Calculated properties

Within SevenNet-l3i5 (machine-learned potential), CsLuSeS (P2/m, No. 10) (1/1 superlattice) is found to have a formation energy of -1.7 eV per atom.